{"formula": "pentasulfur hexanitride", "sg": "C2/c, #15", "case": "interstitial lithium", "xc": "the study of a defect (r2SCAN+rVV10, against HSE06's band edges)", "formation energy of the defect with the Fermi level at mid-gap, under growth conditions that favour it [eV]": -0.15, "midgap interstitial formation energy E_form relative to the elemental phase [eV]": -2.42}
{"formula": "chalcopyrite As2BeSn(211) slab", "sg": "I-42d, #122", "xc": "r²SCAN", "surface energy per unit area [J m-2]": 0.9}
{"formula": "BMoNb(130) slab", "sg": "Cmcm, #63", "xc": "PBEsol", "surface energy per unit area [J m-2]": 3.6}
{"formula": "FeMn7", "sg": "P4/mmm, #123", "xc": "r²SCAN", "volume [Å3/atom]": 14}
{"formula": "CuRbTe3Zr", "sg": "Cmcm, #63", "xc": "r2SCAN+rVV10", "ρ [g/cc]": 5.67, "energy above the lowest-energy combination of other phases [meV per atom]": -33, "atomization energy per atom [eV/atom]": 4.01}
{"formula": "A15 niobium-tin(100) slab", "xc": "r²SCAN", "adsorption energy of intact H2O (r²SCAN) [eV]": -0.85}
{"formula": "V4Mo2O13", "sg": "P1", "xc": "r2SCAN+U", "remark": "the magnetic order is undecided", "net magnetization [μ_B/atom]": 0.3}
{"formula": "Ni2Se3Sn", "sg": "P-3m1, #164", "xc": "LDA", "bulk modulus K [GPa]": 76}
{"formula": "Ag3Pd6Sb", "sg": "C2/m, #12", "case": "slab: large", "xc": "r²SCAN", "ΔE_H* (r2SCAN) [eV]": -0.55, "ΔE_S* (r2SCAN) [eV]": -1.235, "E_ads(H) − E_ads(S) (r2SCAN) [eV]": 0.68}
{"formula": "AgO6TaW", "sg": "R3, #146", "xc": "r²SCAN", "formation energy per atom [eV/atom]": -2.2}
{"formula": "Al2AsP(113) slab", "sg": "P-4m2, #115", "xc": "r2SCAN+rVV10", "surface energy per unit area [J m-2]": 1.3}
{"formula": "Ge3PtSc3(20-1) slab", "sg": "C2/m, #12", "xc": "the study of adsorption in HSE06 (starting from r2SCAN's structures)", "DFT-HSE06 adsorption energy of atomic oxygen [eV]": -1.175}
{"formula": "CLu3Tl", "sg": "Pm-3m, #221", "xc": "r²SCAN", "formation energy per atom [eV/atom]": -0.6}
{"formula": "LiN5Zr4", "sg": "I4/m, #87", "xc": "r2SCAN, quasi-harmonic to first order", "direction-averaged linear expansion coefficient αL(300 K) computed with the r2SCAN functional [ppm/°C]": 7.5, "linear thermal expansivity α averaged from 300 K to 1000 K using the r2SCAN meta-GGA [ppm/°C]": 8.8, "average Grüneisen parameter at 300 K (r2SCAN)": 1.80, "(∂P/∂T)_V at 300 K (r2SCAN) [MPa/K]": 5.04}
{"formula": "CoGeTi(20-21) slab", "sg": "P-62m, #189", "xc": "r²SCAN", "surface energy per unit area [J m-2]": 2.0}
{"formula": "MgZn4O5", "sg": "I-4m2", "xc": "r2SCAN+rVV10", "ρ [g/cc]": 5.19, "energy above the lowest-energy combination of other phases [meV per atom]": 38, "atomization energy per atom [eV/atom]": 4.18}